- Fe4Sn2U (P4_2/mnm, No. 136), (100) surface plane, film thickness 10.6 Å: DFT-PBEsol (remark: doubtful) density of states within about 0.2 eV of the Fermi level 0.977 states/eV per atom, spin polarisation near the Fermi level -16.70 %, largest spin moment on one atom 2.493 μB
- AlIrO4 (Cmmm, No. 65): MACE-MPA-0 (machine-learned potential) volume 10.2 Å³/atom
- layered antiperovskite I2Na4O, (100) surface plane, film thickness 9.3 Å: MACE-MPA-0 (machine-learned potential) surface energy 0.24 J/m2
- Se4TiZr (P2/m, No. 10): rVV10 density of states within about 0.4 eV of the Fermi level 0.313 states/eV per atom
- Cl2Mg2Te (C2/m, No. 12): rev-vdW-DF2 shear modulus (Hill average) 15.89 GPa, Young's modulus (Hill average) 39.92 GPa, Poisson's ratio (Hill average) 0.256, longitudinal speed of sound in a polycrystal 3.786 km/s, transverse speed of sound in a polycrystal 2.169 km/s, elastic Debye temperature 247.7 K
- CoRuScZr (P4mm, No. 99), (110) surface plane, film thickness 6.7 Å: DFT-PBEsol density of states within about 0.2 eV of the Fermi level 1.032 states/eV per atom
- Rb2HOBr (P21/m), (010) surface, 11.0 Å film: hybrid DFT (HSE06) ionization potential 5.48 eV
- LiMgH3 (R-3): PET-OMat-S+D3(BJ) (machine-learned potential) formation energy -0.33 eV/atom
- CdIr4Mg2Si (Fmm2, No. 42): hybrid DFT (HSE06) density of states within about 0.4 eV of the Fermi level 0.246 states/eV per atom, energy of mixing from Ir4Cd3Si and Ir4Mg3Si in the I4/mmm structure -30.75 meV/atom
- Ge4Pd2Sc3 (C2/m, No. 12), neutral Pd vacancy defect (Vac_Pd), periodic cell with 27 atoms: DFT (r2SCAN) mean outward shift of the defect site's first shell of neighbours -0.154 Å, largest shift of a host atom 0.229 Å
- CaF2-type nickel disilicide, Mo replacing Ni (Mo_Ni), substituted fraction x = 1/16: SOGGA11 substitution energy 0.64 eV
- NaGeP (P63mc), (11-20) surface, 3.6 Å film: HISS (remark: doubtful: it includes the strain energy of another functional's geometry) surface energy 0.54 J/m2
- B2CLa (R-3m, No. 166), neutral B-on-C antisite defect (B_C), 48-atom cell, μ_i = μ_i(pure element): TM (remark: doubtful: it includes the strain energy of another functional's geometry) formation energy 0.79 eV
- Ti2PSe2 (R-3m), sheet, 1 layer: HSE06+D3(BJ) work function 5.34 eV
- Br2HSr (Pm, No. 6): PET-OMAD-S+D3(BJ) (machine-learned potential) elastic Debye temperature 195.5 K
- NbNiSi2Zr (C2/m, No. 12), (100) surface plane, film thickness 8.7 Å: DFT (r2SCAN) mean distance to the nearest neighbour 2.445 Å, distance between the film's outermost nuclei 7.825 Å, shortest distance between two atoms 2.250 Å
- B6CrHf2 (P6/mmm, No. 191), (10-10) surface plane, film thickness 9.2 Å: DFT-PBEsol mean distance to the nearest neighbour 1.941 Å, distance between the film's outermost nuclei 7.773 Å, shortest distance between two atoms 1.640 Å
- AgIr3Sc4 (R-3m, No. 166), (11-20) surface plane, film thickness 11.4 Å: DFT (r2SCAN) density of states within about 0.2 eV of the Fermi level 0.552 states/eV per atom
- Cu2MgO3 (Pmmn, No. 59), P replacing Mg (P_Mg), with 25% phosphorus: OFR2 density of states within about 0.4 eV of the Fermi level 0.491 states/eV per atom
- AlCTi2 MAX phase, Sc replacing Ti (Sc_Ti), substituted fraction x = 1/16: DFT-PBEsol density of states within about 0.4 eV of the Fermi level 0.427 states/eV per atom
- A15 trimolybdenum silicide: DFT (r2SCAN) density of states within about 0.4 eV of the Fermi level 0.463 states/eV per atom
- Ba2Sb4Sn2Sr (C2/m, No. 12), (010) surface plane, film thickness 10.7 Å: r2SCAN+rVV10 surface energy 0.56 J/m2
- ClI2Rh (C2/m, No. 12), 2D form, layer number N = 1: rVV10 hole mass (harmonic mean over directions) 3.439 m_e
- GaIr2Ta (I4/mmm, No. 139), (100) surface plane, film thickness 8.0 Å: DFT (LDA) work function 5.12 eV
- La5RuSn2, thin (010)-oriented layer, ≈12-Å-thick layer with the outermost La substituted by Lu, indices in the ordered crystal's lattice basis: DFT (r2SCAN) density of states within about 0.2 eV of the Fermi level 0.885 states/eV per atom
- Zr6Al2P (P-62m), (10-10) surface, 19.5 Å film: hybrid DFT (HSE06) calculated band gap 0.00 eV
- BiPd6Ti (P4/mmm, No. 123), neutral Pd vacancy defect (Vac_Pd) (next to 8 Pd and 4 Ti), periodic cell with 32 atoms: hybrid DFT (HSE06) density of states within about 0.4 eV of the Fermi level 0.396 states/eV per atom
- AsBrCd3Cl2 (Pm, No. 6), S replacing Cl (S_Cl) (2-fold site), substituted fraction x = 1/8: DFT (r2SCAN) (remark: doubtful) net spin moment of the cell 0.333 μB, largest spin moment on one atom 0.052 μB
- Au7Pd3 (C2/m, No. 12), Pt replacing Au (Pt_Au) (site 3 of 4), with 14.3% platinum: optB88-vdW density of states within about 0.4 eV of the Fermi level 0.657 states/eV per atom
- In2PSb (Pm, No. 6), neutral Sb vacancy defect (Vac_Sb) (site 2 of 3), 24-atom cell, μ_i = μ_i(pure element): MS0 (remark: doubtful: it includes the strain energy of another functional's geometry) formation energy 2.39 eV
- Mo4V (C2/m, No. 12), (010) surface plane, film thickness 6.6 Å: hybrid DFT (HSE06) calculated band gap 0.00 eV
- CInNbTa (P-6m2, No. 187), neutral Ta-on-In antisite defect (Ta_In) (next to 6 In and 6 Ta), periodic cell with 32 atoms: DFT (r2SCAN) mean outward shift of the defect site's first shell of neighbours -0.009 Å, largest shift of a host atom 0.020 Å